First-principles data

r2SCAN meta-GGA gives Zn at the Σ17 (530)[001] symmetric tilt grain boundary in bcc Mo (one solute atom per 0.87 nm²) (remark: only its sign was checked against measurements) a Δ(2γ_int) per solute atom in the Rice-Wang model, solute at its most stable site on either fracture surface (negative = embrittling) of -1.23 eV and a ΔW_sep per unit area with the solute on its preferred fracture surface, at the most stable site of -0.23 J m-2. DFT (PBEsol) predicts that F in hcp Ru at the symmetric tilt grain boundary with boundary plane (10-12) and rotation axis [1-210] (one segregated atom for every 0.69 nm² of boundary) (remark: only its sign in r2SCAN was checked against measurements) has a Δ(2γ_int) per solute atom in the Rice-Wang model, solute at its most stable site on either fracture surface (negative = embrittling) of -4.59 eV. DFT (PBEsol) gives the Cl-doped Σ17(410)[001] symmetric tilt grain boundary in fcc Cu (one segregated atom for every 0.79 nm² of boundary) (remark: only its sign in r2SCAN was checked against measurements) a solute-induced change in the work of separation per solute atom in the Rice-Wang model, solute staying where cleavage leaves it (negative = embrittling) of -2.73 eV.